DFT results

Within r2SCAN on r2SCAN+rVV10 geometries, an unsupported 6-cation-layer (001) slab cleaved from ferroelectric o-HfO2 (Pca21) (polar axis c, 1×2 cell, with 2 × (OH⁻ added on the positive face and H⁺ added on the negative face), doped with 1 N for O and 1 F for O per 52 Å² cell, dopants in the middle layers) (remark: not checked against measurements) is found to have a solution energy (taking up HF and NH3 and giving off H2O) of 1.793 eV per N.